First-principles data

Calculations on TaPbAsO6 (P312, trigonal) with r2SCAN yield a volume of 13.6 A^3/atom.
Calculations on matlockite-type SrFCl (P4/nmm, tetragonal) (under uniaxial strain of +1.5% in the [100] direction) with LDA yield a mh* (harmonic average over directions) of 1.442 m_e.
Calculations on Ga2ZrSc (Pmmm, orthorhombic) with PBEsol yield a volume of 18.1 A^3/atom.
With PW91, we obtain for Sc2PBr2Cl (Pmmm, orthorhombic) ((010) in-plane biaxial strain of +2%) a density of electronic states g(E) within roughly 0.2 eV on either side of the Fermi level of 0.348 states/eV per atom.
With PET-OMat-S (machine-learned potential), we obtain for Rb2Sn2Cl3I3 (Pmmm) (at 1 GPa) a volume of 40.3 A^3/atom.
Calculations on Al4YPr (F-43m, cubic) ((001) in-plane biaxial strain of -1%) with MACE-MPA-0 (machine-learned potential) yield a volume of 20.9 A^3/atom.
With PBE, we obtain for simple cubic As a density of electronic states g(E) within roughly 0.2 eV on either side of the Fermi level of 0.441 states/eV per atom, a Voigt–Reuss–Hill shear modulus of 38.65 GPa, a polycrystalline Young's modulus (Hill) of 99.59 GPa, an elastic constant C11 of 168.9 GPa, an elastic constant C12 of 33.12 GPa and an elastic constant C44 of 26.02 GPa. In experiments on As (R-3m), the Young's modulus is 75.8 GPa.
With EAM (force field), we obtain for Cu3Au-type Ag3Au a vL (polycrystal) of 3.512 km/s, a polycrystalline shear wave velocity of 1.633 km/s and a Debye temperature ΘD from the average sound velocity of 213.8 K.